First-principles data

[transition-state theory on rev-vdW-DF2//r²SCAN+rVV10 (no better than guessing on published processes)] clean Pt(111) surface versus an a-HfO2 surface with 6.7 OH groups per nm², initial uptake of MoO2Cl2 after the inhibitor (dimethylamino)trimethylsilane (100 Pa; a full layer wherever it stays), P_prec = 10 Pa (remark: this method missed its lab check on sticking probabilities; first steps on ideal surfaces, not a film's selectivity; one patch of a glass that a learned potential made; the limits are for a further step that takes 1 s or no time; this approach missed its lab check on selectivity; uptake on Pt(111) may be too high): lower limit of log10 of the uptake rate on Pt(111) over that on HfO2 (250 °C) = -5.5, upper limit of log10 of the uptake rate on Pt(111) over that on HfO2 (250 °C) = 5.0